Calculated properties

HfO4Sn (Pmn21, no. 31) (uniaxially strained by +1% along [001]) was studied in r²SCAN, where its longest O–X distance (X = first-shell neighbor) equals 2.090 Å and its mean strain normal to the load axis equals -0.367 %.
Within rSCAN, Cd2InVAs4 (I-4) is found to have a near-Fermi-level density of states (DOS, window half-width ≈ 0.2 eV) of 0.099 states/eV per atom.
Gd2Ni8SnGe (Immm) was studied in GGA-PBEsol, where its formation energy per atom equals -0.5 eV/atom.
InAl3N2As2 (Cm) (at 3 GPa) was studied in mBEEF, where its calculated energy gap equals 0.0 eV.